First-principles data

Crystal; Space group; Functional; Electron effective mass [m_e]
GaAlB₃N₅; R3m; HSEsol; 0.43